compound & space group & case & functional & result \\
\hline
Zn$_{2}$AuMgSe$_{4}$ & I$\bar{4}$2m & +2.4% biaxial strain in the (001) plane, other dimensions held & BLYP & density of states within about 0.2 eV of the Fermi level 0.803 states/eV per atom; energy relative to the unstrained cell 9.030 meV/atom; mean in-plane stress, positive in tension 1.972 GPa \\
ZnRhF6 & R-3 & - & vdW-DF-C09 & density of states within about 0.2 eV of the Fermi level 0.820 states/eV per atom; spin polarisation near the Fermi level -91.98 %; largest spin moment on one atom 0.624 μB \\